First-principles data

Q: What does PET-OMat-S (machine-learned potential) give for Pd substituting for Pt in SrMgHfPt2 in I-4m2 (1 in 10)?
A: The substitutional energy is 0.83 eV.